DFT results

compound; symmetry; method; result
rhombohedral AgCu(SO4)2; R-3; r2SCAN shifted to the HSE06 gap; "index of refraction at 589 nm for light polarized perpendicular to the c-axis 2.06; refractive index n_c at 589 nm 1.65"
monoclinic InPuSn2Br8; P2/m; r2SCAN+rVV10 shifted to the HSE06 gap; "index of refraction at 43° to the a-axis for a wavelength of 589 nm 2.20; refractive index n along [010] at λ = 589 nm 2.22; refractive index n for 589 nm light polarised at 44° to the c axis 2.23"
Cs3HIBr; P21/m; r2SCAN+rVV10 shifted to the HSE06 gap; "refractive index n for 589 nm light polarised at 5° to the c axis 1.73; refractive index n along [010] at λ = 589 nm 1.74; refractive index (589 nm, nearly ⊥ bc plane) 1.75"
triclinic RbCd2PuCl8; P-1; r2SCAN+rVV10 shifted to the HSE06 gap; "index of refraction at 19° to the a-axis for a wavelength of 589 nm 1.68; real part of the refractive index at 589 nm with the electric field 46° off the b axis 1.71; refractive index n for 589 nm light polarised at 43° to the c axis 1.73"